DFT results

compound	space group	system	method	DOS near EF (about ±0.2 eV) [states/eV per atom]	⟨vF⟩ [10⁵ m/s]
TiIr2Ge	Fm-3m	on the lattice of FeIr2Ge	LDA (VWN)	1.621	2.079